Calculations on the reaction Ge2H6(g) + Cl* → GeH3* + GeH3Cl(g) (exchange with a surface group; the two bonds swap partners) at a surface Si atom on Cl-covered Si(001)-2×1 (2.36 nm² cell) with transition-state theory on HSE06-D3(BJ)//r²SCAN+rVV10 (remark: not checked against measurements) yield a log10 of the rate of crossing the barrier in s⁻¹ (from the gas at 1 Torr, per free site, 400 °C) of -14.5, a log10 of the rate of crossing the barrier in s⁻¹ (from the gas at 1 Torr, per free site, 600 °C) of -10.8, a log10 of the rate of crossing the barrier in s⁻¹ (from the gas at 1 Torr, per free site, 800 °C) of -8.4, a log10 of the rate of crossing the barrier in s⁻¹ (from the gas at 1 Torr, per free site, 1000 °C) of -6.8, a log10 of the rate constant of crossing the barrier in s⁻¹ (from the adsorbed state, 400 °C) of -6.2 and a log10 of the rate constant of crossing the barrier in s⁻¹ (from the adsorbed state, 600 °C) of -2.2. With transition-state theory on r²SCAN+rVV10, we obtain for the reaction O-H* + SiHCl3 → O-SiHCl2* + HCl (first ligand exchange) on amorphous SiO₂ with 4.1 OH/nm² (periodic surface cell, 1.45 nm²) (remark: this method missed its lab check on barriers; one patch of a glass that a learned potential made) a log10 of the rate of crossing the barrier in s⁻¹ (from the gas at 1 Torr, per free site, 100 °C) of -4.2, a log10 of the rate of crossing the barrier in s⁻¹ (from the gas at 1 Torr, per free site, 200 °C) of -3.3, a log10 of the rate of crossing the barrier in s⁻¹ (from the gas at 1 Torr, per free site, 300 °C) of -2.6, a log10 of the rate of crossing the barrier in s⁻¹ (from the gas at 1 Torr, per free site, 400 °C) of -2.2, a log10 of the rate constant of crossing the barrier in s⁻¹ (from the adsorbed state, 100 °C) of -0.6 and a log10 of the rate constant of crossing the barrier in s⁻¹ (from the adsorbed state, 200 °C) of 1.9.